Calculated properties

Sr₂FeTaO₆ (111̄) surface (C2/m) by band alignment (HSE06, as a correction to r2SCAN+rVV10) (remark: from the mean of two faces 2.4 eV apart; about 1.3 eV less on a face of like energy) → barrier for electrons from InP by HSE06 at the most stable face 1.99 eV
GdBN2 (R-3c), (01-12) surface by band alignment (HSE06, as a correction to r2SCAN+rVV10) (remark: about 1.5 eV less on a face of like energy) → barrier for electrons from InP by HSE06 at the most stable face 3.54 eV
Ca₂Ni₃O₈ (100) surface (C2/m) by band alignment (HSE06, as a correction to r2SCAN+U+rVV10) (remark: about 3.5 eV less on a face of like energy; a learned potential puts a cut that couldn't be used 0.40 J/m² lower) → barrier for electrons from InP by HSE06 at the most stable face 2.81 eV